Q: What does r²SCAN give for a NbPtGe(11-20) slab in #187 (thickness t = 8.6 Å)?
A: The surface energy per unit area is 1.6 J/m².

Task: estimate the r2SCAN+rVV10 result for a CaCuAs(11-20) slab in #187 (thickness t = 10.2 Å) (remark: doubtful: it includes the strain energy of another functional's geometry).
Answer: surface energy per unit area 1.2 J/m²

Task: estimate the HSE06 result for a ScAl5N6(10-10) slab in #157 (thickness t = 9.6 Å).
Answer: surface energy per unit area 2.3 J/m²

Task: estimate the r²SCAN result for a HfGeSe(1 0 0) slab in #129 (thickness t = 3.7 Å).
Answer: surface energy per unit area 0.8 J/m²

Task: estimate the MEAM (force field) result for the (110) surface of MoPt in Pmma (7.0 Å film).
Answer: surface energy per unit area 2.7 J/m²

Q: What does rev-vdW-DF2 give for a BaRh2Zn(11-20) slab in #160 (thickness t = 10.9 Å) (remark: doubtful: it includes the strain energy of another functional's geometry)?
A: The surface energy per unit area is 1.3 J/m².

Task: estimate the r²SCAN result for a HfNb2C3(10-10) slab in #164 (thickness t = 5.5 Å).
Answer: surface energy per unit area 3.7 J/m²

Task: estimate the PBEsol result for an YNiP2(1 0 0) slab in #119 (thickness t = 9.4 Å).
Answer: surface energy per unit area 1.8 J/m²

Task: estimate the HSEsol result for the (110) surface of CoNiCu3Al5 in P4mm (6.2 Å film) (remark: doubtful: it includes the strain energy of another functional's geometry).
Answer: surface energy per unit area 1.5 J/m²

Task: estimate the r²SCAN result for the (110) surface of LaYInGa in P4mm (7.8 Å film).
Answer: surface energy per unit area 1.0 J/m²

Q: What does HISS give for a fluorite-type radium difluoride(3 1 1) slab (thickness t = 9.5 Å) (remark: doubtful: it includes the strain energy of another functional's geometry)?
A: The surface energy per unit area is 0.7 J/m².

Q: What does r2SCAN+SOC give for a Rh3Ga(1 1 1) slab in #221 (thickness t = 13.1 Å) (remark: doubtful: it includes the strain energy of another functional's geometry)?
A: The surface energy per unit area is 1.6 J/m².

Task: estimate the PET-OMat-S+D3(BJ) (machine-learned potential) result for the (100) surface of CsAlH2 in Cmcm (5.9 Å film).
Answer: surface energy per unit area 0.3 J/m²

Q: What does r²SCAN give for the (10-10) surface of CaZnSn in P63mc (16.0 Å film)?
A: The surface energy per unit area is 1.3 J/m².

Q: What does HSE03 give for a Mg2Cd3S4Se(0 1 0) slab in #44 (thickness t = 8.2 Å) (remark: doubtful: it includes the strain energy of another functional's geometry)?
A: The surface energy per unit area is 0.4 J/m².

Q: What does PET-OMat-S+D3(BJ) (machine-learned potential) give for a Ce2N2Se(11-20) slab in #164 (thickness t = 3.9 Å)?
A: The surface energy per unit area is 1.1 J/m².

Q: What does WC give for a Cs3AgF4(1 0 0) slab in #71 (thickness t = 8.1 Å) (remark: doubtful: it includes the strain energy of another functional's geometry)?
A: The surface energy per unit area is 0.3 J/m².

Q: What does PBEsol give for the (101) surface of RuAl2 in I4/mmm (14.6 Å film)?
A: The surface energy per unit area is 2.5 J/m².

Task: estimate the r²SCAN result for the (110) surface of Ti4Al5 in I4/mmm (6.1 Å film).
Answer: surface energy per unit area 2.0 J/m²

Task: estimate the PET-MAD-S 1.6 (machine-learned potential) result for a ScAgCuIn(1 1 0) slab in #216 (thickness t = 9.2 Å).
Answer: surface energy per unit area 1.2 J/m²

Task: estimate the PBEsol+SOC result for the (10-10) surface of Fe2Co3Ge in P-3m1 (3.4 Å film).
Answer: surface energy per unit area 2.7 J/m²

Q: What does r2SCAN+D3(BJ)-ATM give for an AlGeO3(11-20) slab in #162 (thickness t = 9.7 Å)?
A: The surface energy per unit area is 1.7 J/m².

Task: estimate the LDA result for the (001) surface of VW2 in I4/mmm (9.2 Å film).
Answer: surface energy per unit area 4.9 J/m²

Q: What does r²SCAN give for a Cd2HgS3(0 1 0) slab in #36 (thickness t = 3.6 Å)?
A: The surface energy per unit area is 0.3 J/m².